Simulation summary

Task: estimate the PET-OMat-S+D3(BJ) (machine-learned potential) result for a neutral Zn-site vacancy (V_Zn) in ordered Mg0.25Cd0.5Zn0.25O (space group P1, No. 1) (32-atom cell, from the pure elements).
Answer: ΔE_f 6.03 eV

Q: What does DFT-r2SCAN give for a neutral Te-site vacancy (V_Te) (site 1 of 3) in HgAl2SeTe3 (space group P1, No. 1) (35-atom cell, from the pure elements)?
A: The ΔE_f is 2.04 eV.

Q: What does DFT (LDA) give for a neutral Ti antisite on the Al site (Ti_Al) in Ti2Al (space group P-62m, No. 189) (36-atom cell, Al-rich) (remark: doubtful: it includes the strain energy of another functional's geometry)?
A: The ΔE_f is 0.91 eV.

Task: estimate the MS0 result for a neutral Au-site vacancy (V_Au) (next to 3 As) in Ba2Au2SnAs (space group P-6m2, No. 187) (24-atom cell, from the pure elements) (remark: doubtful: it includes the strain energy of another functional's geometry).
Answer: ΔE_f 1.07 eV